DFT results

[DFT-r2SCAN] TiMnRhGe (F-43m, cubic): 11 component of the elastic stiffness tensor in Voigt notation = 377 GPa, 12 component of the elastic stiffness tensor in Voigt notation = 145 GPa, 44 component of the elastic stiffness tensor in Voigt notation = 117 GPa
[r2SCAN+rVV10] Tl2PtAs2S6 (P-3, trigonal): avg. Bader vol. (Tl) = 28.6 Å3, avg. Bader vol. (Pt) = 15.8 Å3, avg. Bader vol. (As) = 17.9 Å3, avg. Bader vol. (S) = 24.7 Å3
[DFT-r2SCAN] CaAu4ZnAl2 (R-3m): nearest-neighbour Au–Al distance = 2.62 Å, nearest-neighbour Au–Zn distance = 2.67 Å, nearest-neighbour Ca–Au distance = 3.12 Å
[DFT-r2SCAN] Ta2V4Ga3N3 (C2/c): size of the spin moment per vanadium atom with spin-orbit interaction included = 0.84 μ_B